Within r2SCAN ΔSCF, the O atom (of those within 4 Å) whose 1s level changes most at interstitial H (charge -1) in amorphous InGaZnO4 (remark: not checked against measurements; a learned potential made the glass; without the cell's charged background, about 0.2 eV higher per unit of positive charge; some sites aren't minima in HSE06; some sites include a lasting rearrangement of the glass; most sites probably have a lower form) is found to have a mean O 1s core-level binding-energy shift over 66 sites (relative to the O mean in the defect-free film) of -0.31 eV, an O 1s BE shift vs. the defect-free film's O mean (lowest of 66 sites) of -1.22 eV, an O 1s chemical shift with respect to the average O 1s binding energy in the defect-free film, highest of 66 sites of 0.81 eV and an average O 1s binding energy of the 4 sites bonded to 2 Ga and 1 Zn minus the average for O in the defect-free film of -0.33 eV. Within LAK ΔSCF on r2SCAN geometries, a hydroxyl's O at interstitial H (charge +1) in amorphous oxide with a metal composition of In:Ga:Zn = 2:3:1 (remark: a learned potential made the glass; without the cell's charged background, about 0.2 eV higher per unit of positive charge; some sites aren't minima in HSE06; some sites include a lasting rearrangement of the glass) is found to have an average O 1s binding energy of the 9 sites bonded to 1 In and 1 Ga minus the average for O in the defect-free film of 1.49 eV, an average O 1s binding energy of the 3 sites bonded to 1 In and 2 Ga minus the average for O in the defect-free film of 1.66 eV and an O 1s ⟨ΔE_b⟩ over the 4 sites with bonds to 1 In, 1 Ga and 1 Zn (zero at the mean O binding energy of the film without defects) of 1.40 eV. An O atom (neighbours Ga at 1.85 Å (which has 4 O), Zn at 1.93 Å (4 O), Zn at 2.03 Å (4 O)) in amorphous oxide with a metal composition of In:Ga:Zn = 1:3:6 (no defects, quench #8) was studied in LAK ΔSCF on r2SCAN geometries (remark: not checked against measurements; a learned potential made the glass), where its O 1s XPS binding energy shift vs. the mean over O atoms in the defect-free film equals -0.15 eV. An O atom (neighbours Zn at 1.96 Å (which has 4 O), Zn at 1.99 Å (3 O), In at 2.11 Å (5 O), In at 2.46 Å (6 O); 3.05 Å from the defect) at interstitial H (charge -1; as H on metal; nearest metals Zn at 1.6 Å, Zn at 1.7 Å, Ga at 3.0 Å, Ga at 3.1 Å and Zn at 3.6 Å) in amorphous oxide with a metal composition of In:Ga:Zn = 1:1:4 was studied in r2SCAN ΔSCF (remark: not checked against measurements; a learned potential made the glass; usually not the lowest form at this charge; without the cell's charged background, about 0.2 eV higher per unit of positive charge), where its O 1s XPS binding energy shift vs. the mean over O atoms in the defect-free film equals -0.27 eV.